First-principles data

crystal  space group  case  method  remark  result
alpha-AlF3  R-3c  Cr on Al's site  HSE06 hybrid DFT  this method missed its lab check on levels  zero-phonon line energy E$_{ZPL}$ for capture of a hole by the defect with charge -1 7.91 eV; relaxation energy E$_{rel}$ (hole capture, initial charge -1) 2.05 eV; avg. phonon energy (h⁺ capture at q = -1) 70 meV; S (Huang–Rhys, lower bound) for h⁺ capture at q = -1 29.0; classical hole capture barrier from the configuration coordinate diagram (initial charge -1) 4.20 eV; luminescence band maximum for radiative capture of a hole by the defect with charge -1 5.87 eV
rutile SnO2  P42/mnm  Ba on Sn's site  r2SCAN with HSE06 band edges  -  zero-phonon line energy E$_{ZPL}$ for capture of an electron by the defect with charge 0 1.81 eV; Franck–Condon shift for electron capture at charge 0 0.51 eV; mean phonon energy of the q → q − 1 electron-capture transition with q = 0 54 meV; lower bound on the Huang–Rhys factor S for electron capture in charge state 0 9.4; classical electron capture barrier for charge state 0 0.83 eV; spectral width of the emission at T = 300 K (e⁻ capture, initial q = 0) 0.44 eV